{"compound": "Ni2RhSi6", "space_group": "Immm, orthorhombic", "method": "r2SCAN", "formation energy [eV per atom]": -0.4}
{"compound": "Fe2Nb", "space_group": "Fd-3m, cubic", "method": "r2SCAN", "total magnetic moment per atom [Bohr magnetons per atom]": 1.5}
{"compound": "F6SSn4", "space_group": "R3, rhombohedral", "method": "DD-r²SCANH with spin-orbit coupling", "calculated E_g [eV]": 3.9}
{"compound": "Al2GaMn", "space_group": "I4/mmm, tetragonal", "method": "r2SCAN", "ρ_calc [g/cc]": 5.07, "E_hull (compound itself excluded from the hull) [meV atom⁻¹]": 23, "cohesive energy E_c [eV per atom]": 3.49, "density of states at the Fermi level [per eV per atom]": 0.33}
{"compound": "SrTiN2", "space_group": "P4/nmm", "system": "(001) surface", "method": "r²SCAN+rVV10", "IP [eV]": 2.7}
{"compound": "Ir3Os3W (0001)", "space_group": "P63/m, hexagonal", "method": "r2SCAN", "specific surface energy [J m⁻²]": 3.0}
{"compound": "Ag2HgSe3SiTe (221)", "space_group": "Cm, monoclinic", "method": "r²SCAN+rVV10", "remark": "about 0.4 eV more on a face of like energy; a learned potential puts a cut that couldn't be used 0.08 J/m² lower", "EA (semi-local DFT) [eV]": 5.11, "semilocal IP [eV]": 5.41}
{"compound": "B2OsRu", "space_group": "P-6m2, hexagonal", "method": "r2SCAN", "calculated E_g [eV]": 0.0}
{"compound": "GeO3Zn", "space_group": "C2/m, monoclinic", "method": "PBEsol", "total magnetic moment per atom [Bohr magnetons per atom]": 0.0}
{"compound": "Be2Ni6Zr3", "space_group": "Im-3m, cubic", "method": "r2SCAN", "mean E_vac for a set of vacancies [eV]": 1.92}
{"compound": "Li2Pt2Ti2O9", "space_group": "P-3c1", "system": "face: (0 0 1)", "method": "r2SCAN", "area fraction of {0001} facets in the Wulff shape [%]": 68}
{"compound": "Nd6O7Se2 (01-16)", "space_group": "P-3m1, trigonal", "method": "r2SCAN", "remark": "4f levels left out", "IP [eV]": 4.6}
{"compound": "O20SiV7", "space_group": "P-1, triclinic", "method": "r²SCANh", "formation energy [eV per atom]": -2.4}
{"compound": "In4Nb5NiO20", "space_group": "P2/c, monoclinic", "method": "r2SCAN", "formation energy [eV per atom]": -2.4}
{"compound": "Be3Br3PS2Si", "space_group": "I212121, orthorhombic", "method": "r²SCAN+rVV10", "formation energy [eV per atom]": -0.9}
{"compound": "Cu3NbPo4", "space_group": "P-43m, cubic", "method": "HSE06", "calculated smallest direct band-gap energy E_g,dir [eV]": 1.75, "calculated band gap including spin-orbit coupling [eV]": 0.86}
{"compound": "Bi2Ca3Pd15", "space_group": "P63/mmc, hexagonal", "method": "r2SCAN", "atomic volume [Å^3/atom]": 17}
{"compound": "AgAl2LiO8Zn4", "space_group": "Pm, monoclinic", "method": "derived from HSE06, and from the study of doping limits (r²SCAN, against HSE06's band edges)", "Fermi energy range ΔE_F between the two doping limits [eV]": 0.29}
{"compound": "K2GeF6", "space_group": "P-3m1", "method": "r2SCAN", "formation energy [eV per atom]": -3.0, "measured": "formation enthalpy -2603 kJ/mol (298 K)"}
{"compound": "CaRu3Ta2", "space_group": "P4/mmm, tetragonal", "method": "r2SCAN", "atomic volume [Å^3/atom]": 17}
{"compound": "Zr32N43", "space_group": "P-1", "method": "r2SCAN", "total magnetic moment per atom [Bohr magnetons per atom]": 0.0}
{"compound": "LaO9SbW2", "space_group": "C2/c, monoclinic", "system": "F(O) defect", "method": "the study of a defect in HSE06 (on r²SCAN's structures)", "dopant donor level below the CBM (HSE06) [eV]": 1.38, "defect acceptor ionization energy E_A − E_V calculated with HSE06 [eV]": 3.52, "HSE06 trap depth of the deepest defect level, relative to the nearest band edge [eV]": 1.38}
{"compound": "K2ZnZrSeS3", "space_group": "Cm", "method": "r2SCAN", "atomic volume [Å^3/atom]": 24}
{"compound": "4H-InN", "method": "r²SCAN+rVV10", "formation energy [eV per atom]": -0.1, "measured": "InN (wurtzite, P63mc): formation enthalpy -4.6 kcal/mol, or -0.0997 eV/atom (298 K)"}